First-principles data

We ran r2SCAN+rVV10 on CsRbC₂O₄(021) surface (No. 14) and found that its surface energy per unit area is 0.3 J/m².

We ran r2SCAN on double perovskite LiBa₂OsO₆(111) surface and found that its surface energy per unit area is 0.6 J/m².

We ran r2SCAN on Sc₂PS(101̄4) surface (No. 166) and found that its surface energy per unit area is 0.8 J/m².

We ran r2SCAN+rVV10 on the (101) surface of Ag2CdSnSe4 (Pm) and found that its surface energy per unit area is 0.4 J/m².

We ran r2SCAN on the (1̄11) facet of La₅Th₃Ge₆ (lanthanum thorium germanide) (No. 1) and found that its surface energy per unit area is 1.0 J/m².

When the (112) facet of MnAl₂Ge (manganese aluminum germanide) (No. 129) is calculated with r2SCAN, the surface energy per unit area is 0.9 J/m².

When the (011) facet of HoGa₂ intermetallic (No. 74) is calculated with r2SCAN, the surface energy per unit area is 1.1 J/m².

We ran r2SCAN on the (101̄0) facet of WRu₆Si (tungsten ruthenium silicide) (No. 187) and found that its surface energy per unit area is 2.5 J/m².

When the (201) facet of NiIn₃ intermetallic (No. 8) (non-spin-polarized) is calculated with RPBE, the surface energy per unit area is 0.6 J/m².

We ran r2SCAN+rVV10 on the (001) facet of LaYCdSe₄ (lanthanum yttrium cadmium selenide) (No. 74) and found that its surface energy per unit area is 0.5 J/m².

When Ag₅Sb₄O₁₂(101̄1) surface (No. 160) is calculated with r2SCAN, the surface energy per unit area is 0.9 J/m².

When Gd₂FeSbO₇(101) surface (No. 74) is calculated with r2SCAN+U, the surface energy per unit area is 1.4 J/m².

We ran r2SCAN+rVV10 on the (001) surface of Na2SnGeP2 (Pmn21) and found that its surface energy per unit area is 0.6 J/m².

When Na₈SrZnW₂N₈(221̄) surface (No. 5) is calculated with r2SCAN (remark: perhaps lowered by a distortion), the surface energy per unit area is 0.8 J/m².

When the (100) facet of NaY₂Rh₂O₇ (sodium yttrium rhodium oxide) (No. 36) is calculated with r2SCAN+rVV10, the surface energy per unit area is 1.4 J/m².

We ran r2SCAN on Na₆O(CO₃)₂(101̄1) surface (No. 148) and found that its surface energy per unit area is 0.3 J/m².